{"compound": "third intermediate, HF2⁻(aq) cleavage of Si-N in SiF3-NHSiH3 (Si₃N₄ cluster)", "system": "6 further explicit waters, etchant at 1 mol/L, associative path; at this point: adduct", "method": "ωB97M-V/SMD//B3LYP-D4", "Wiberg bond order (WBO) of the silicon–nitrogen bond to the leaving group": 0.45, "partial charge on the central Si from IAO population analysis [e]": 2.00, "IAO partial charge of the leaving nitrogen atom [e]": -0.95, "Wiberg bond order of the new Si–O bond": 0.74}
{"compound": "the second transition state in the aqueous cleavage of the Si-N bond of Si(OH)2-NH in the ring Si(OH)2NH(SiH2NH) (a cluster model of silicon nitride) by water (helped by H3PO4)", "system": "3 further explicit waters, etchant at 1 mol/L, associative path; at this point: 2 H transfers", "method": "ωB97M-V/SMD//B3LYP-D4", "Wiberg bond order (WBO) of the silicon–nitrogen bond to the leaving group": 0.61, "partial charge on the central Si from IAO population analysis [e]": 1.84, "IAO partial charge of the leaving nitrogen atom [e]": -1.12}
{"compound": "third intermediate, OH⁻(aq) cleavage of Si-N in SiF3-NHSiH3 (Si₃N₄ cluster)", "system": "6 further explicit waters, etchant at 1 mol/L, associative path; at this point: adduct", "method": "ωB97M-V/SMD//B3LYP-D4", "Wiberg bond order (WBO) of the silicon–nitrogen bond to the leaving group": 0.39, "partial charge on the central Si from IAO population analysis [e]": 1.92, "IAO partial charge of the leaving nitrogen atom [e]": -0.93}
{"compound": "intermediate in the aqueous cleavage of the Si-N bond of SiF2-NH in the ring SiF2NH(SiH2NH) (a cluster model of silicon nitride) by OH⁻", "system": "3 further explicit waters, etchant at 1 mol/L, associative path; at this point: adduct", "method": "ωB97M-V/SMD//B3LYP-D4", "Wiberg bond order (WBO) of the silicon–nitrogen bond to the leaving group": 0.54, "partial charge on the central Si from IAO population analysis [e]": 1.87, "IAO partial charge of the leaving nitrogen atom [e]": -1.18, "Wiberg bond order of the new Si–O bond": 0.70}
{"compound": "the first transition state in the aqueous cleavage of the Si-N bond of SiF3-NHSi(OH)3 (a cluster model of silicon nitride) by water", "system": "3 further explicit waters, in pure water, associative path; at this point: Si-O forms", "method": "ωB97M-V/SMD//B3LYP-D4", "Wiberg bond order (WBO) of the silicon–nitrogen bond to the leaving group": 0.85, "partial charge on the central Si from IAO population analysis [e]": 2.07, "IAO partial charge of the leaving nitrogen atom [e]": -1.24}
{"compound": "first intermediate, Si-N cleavage of Si(NHSiH3)(NH2)2-NHSiH3 (silicon nitride cluster) by H3PO4 + H3O⁺ in water", "system": "3 further explicit waters, etchant at 1 mol/L, its parts already together, associative path; at this point: adduct", "method": "ωB97M-V/SMD//B3LYP-D4", "Wiberg bond order (WBO) of the silicon–nitrogen bond to the leaving group": 0.80, "partial charge on the central Si from IAO population analysis [e]": 1.74, "IAO partial charge of the leaving nitrogen atom [e]": -1.18, "Wiberg bond order of the new Si–O bond": 0.59}
{"compound": "the first transition state in the aqueous cleavage of the Si-N bond of Si(NHSiH3)2(NH2)-NH2 (a cluster model of silicon nitride) by F⁻ with NH4⁺", "system": "3 further explicit waters, etchant at 1 mol/L, its parts already together, associative path; at this point: Si-F forms", "method": "ωB97M-V/SMD//B3LYP-D4", "Wiberg bond order (WBO) of the silicon–nitrogen bond to the leaving group": 0.83, "partial charge on the central Si from IAO population analysis [e]": 1.75, "IAO partial charge of the leaving nitrogen atom [e]": -1.00, "Wiberg bond order (WBO) of the forming silicon–fluorine bond": 0.15}
{"compound": "the third transition state in the aqueous cleavage of the Si-N bond of Si(NH2)2(OH)-NHSiH3 (a cluster model of silicon nitride) by NH2OH (by its O)", "system": "3 further explicit waters, etchant at 1 mol/L, associative path; at this point: H transfer", "method": "ωB97M-V/SMD//B3LYP-D4", "Wiberg bond order (WBO) of the silicon–nitrogen bond to the leaving group": 0.52, "partial charge on the central Si from IAO population analysis [e]": 1.76, "IAO partial charge of the leaving nitrogen atom [e]": -1.03}
{"compound": "second transition state in the aqueous cleavage of the Si-N bond of Si(NHSiH3)(NH2)2-NHSiH3 (a cluster model of silicon nitride) by two HF", "system": "3 further explicit waters, etchant at 1 mol/L, its parts already together, associative path; at this point: 2 H transfers", "method": "ωB97M-V/SMD//B3LYP-D4", "Wiberg bond order (WBO) of the silicon–nitrogen bond to the leaving group": 0.77, "partial charge on the central Si from IAO population analysis [e]": 1.77, "IAO partial charge of the leaving nitrogen atom [e]": -1.18}
{"compound": "third transition state in the aqueous cleavage of the Si-N bond of SiF3-NHSiF3 (a cluster model of silicon nitride) by HF with H3O⁺", "system": "3 further explicit waters, etchant at 1 mol/L, its parts already together, associative path; at this point: Si-N breaks", "method": "ωB97M-V/SMD//B3LYP-D4", "Wiberg bond order (WBO) of the silicon–nitrogen bond to the leaving group": 0.15, "partial charge on the central Si from IAO population analysis [e]": 2.14, "IAO partial charge of the leaving nitrogen atom [e]": -1.04}
{"compound": "the fourth transition state in the aqueous cleavage of the Si-N bond of Si(NH2)2F-N(SiH3)2 (a cluster model of silicon nitride) by water (helped by NH3)", "system": "3 further explicit waters, etchant at 1 mol/L, associative path; at this point: H transfer", "method": "ωB97M-V/SMD//B3LYP-D4", "Wiberg bond order (WBO) of the silicon–nitrogen bond to the leaving group": 0.67, "partial charge on the central Si from IAO population analysis [e]": 1.83, "IAO partial charge of the leaving nitrogen atom [e]": -1.35}
{"compound": "intermediate formed during Si–N scission of the SiCN model cluster Si(OH)3-N(CH3)SiH3 by aqueous HF", "system": "3 further explicit waters, etchant at 1 mol/L, associative path; at this point: adduct", "method": "ωB97M-V/SMD//B3LYP-D4", "Wiberg bond order (WBO) of the silicon–nitrogen bond to the leaving group": 0.42, "partial charge on the central Si from IAO population analysis [e]": 1.90, "IAO partial charge of the leaving nitrogen atom [e]": -0.79, "Wiberg bond order of the new Si–F bond": 0.52}
{"compound": "third intermediate, HF2⁻(aq) cleavage of Si-N in Si(NH2)2F-NHSiH3 (Si₃N₄ cluster)", "system": "6 further explicit waters, etchant at 1 mol/L, associative path; at this point: adduct", "method": "ωB97M-V/SMD//B3LYP-D4", "Wiberg bond order (WBO) of the silicon–nitrogen bond to the leaving group": 0.64, "IAO partial charge of the leaving nitrogen atom [e]": -1.16, "Wiberg bond order of the new Si–O bond": 0.59}
{"compound": "third intermediate in the aqueous cleavage of the Si-N bond of SiF3-NHSi(NH2)3 (a cluster model of silicon nitride) by F⁻", "system": "3 further explicit waters, etchant at 1 mol/L, associative path; at this point: adduct", "method": "ωB97M-V/SMD//B3LYP-D4", "Wiberg bond order (WBO) of the silicon–nitrogen bond to the leaving group": 0.58, "partial charge on the central Si from IAO population analysis [e]": 1.92, "IAO partial charge of the leaving nitrogen atom [e]": -1.20, "Wiberg bond order of the new Si–O bond": 0.52}
{"compound": "fourth intermediate in the aqueous cleavage of the Si-N bond of Si(NH2)F2-N(SiH3)2 (a cluster model of silicon nitride) by F⁻ with NH4⁺", "system": "3 further explicit waters, etchant at 1 mol/L, its parts already together, associative path; at this point: adduct", "method": "ωB97M-V/SMD//B3LYP-D4", "Wiberg bond order (WBO) of the silicon–nitrogen bond to the leaving group": 0.45, "partial charge on the central Si from IAO population analysis [e]": 1.90, "IAO partial charge of the leaving nitrogen atom [e]": -1.10, "Wiberg bond order of the new Si–O bond": 0.56}
{"compound": "the second transition state in the aqueous cleavage of the Si-N bond of Si(NHSiH3)(NH2)2-NHSiH3 (a cluster model of silicon nitride) by HO2⁻ (keeping its O-O bond)", "system": "3 further explicit waters, etchant at 1 mol/L, associative path; at this point: Si-N breaks and H transfer", "method": "ωB97M-V/SMD//B3LYP-D4", "Wiberg bond order (WBO) of the silicon–nitrogen bond to the leaving group": 0.45, "partial charge on the central Si from IAO population analysis [e]": 1.68, "IAO partial charge of the leaving nitrogen atom [e]": -1.07}
{"compound": "TS1 for Si–N bond cleavage in Si(OH)3–NHSi(OH)3 (silicon nitride cluster model) by H2F3⁻ in water", "system": "3 further explicit waters, etchant at 1 mol/L, associative path; at this point: Si-F forms and H transfer", "method": "ωB97M-V/SMD//B3LYP-D4", "Wiberg bond order (WBO) of the silicon–nitrogen bond to the leaving group": 0.56, "partial charge on the central Si from IAO population analysis [e]": 1.90, "IAO partial charge of the leaving nitrogen atom [e]": -0.99, "Wiberg bond order (WBO) of the forming silicon–fluorine bond": 0.16}
{"compound": "fifth intermediate in the aqueous cleavage of the Si-N bond of Si(OSiH3)(NH2)2-NHSiH3 (a cluster model of silicon oxynitride) by H2F3⁻", "system": "3 further explicit waters, etchant at 1 mol/L, associative path; at this point: adduct", "method": "ωB97M-V/SMD//B3LYP-D4", "Wiberg bond order (WBO) of the silicon–nitrogen bond to the leaving group": 0.41, "partial charge on the central Si from IAO population analysis [e]": 1.81, "IAO partial charge of the leaving nitrogen atom [e]": -0.92}
{"compound": "second intermediate in the aqueous cleavage of the Si-N bond of Si(OH)3-N(CH3)SiH3 (a cluster model of SiCN) by F⁻", "system": "3 further explicit waters, etchant at 1 mol/L, associative path; at this point: adduct", "method": "ωB97M-V/SMD//B3LYP-D4", "Wiberg bond order (WBO) of the silicon–nitrogen bond to the leaving group": 0.36, "partial charge on the central Si from IAO population analysis [e]": 1.89, "IAO partial charge of the leaving nitrogen atom [e]": -0.79, "Wiberg bond order of the new Si–F bond": 0.51}
{"compound": "first reaction intermediate as H3O⁺ in aqueous solution hydrolyses the Si-N bond of Si(NH2)2(OH)-NHSiH3 (a Si₃N₄ cluster model)", "system": "4 further explicit waters, etchant at 1 mol/L, associative path; at this point: adduct", "method": "ωB97M-V/SMD//B3LYP-D4", "Wiberg bond order (WBO) of the silicon–nitrogen bond to the leaving group": 0.77, "partial charge on the central Si from IAO population analysis [e]": 1.77, "IAO partial charge of the leaving nitrogen atom [e]": -1.19}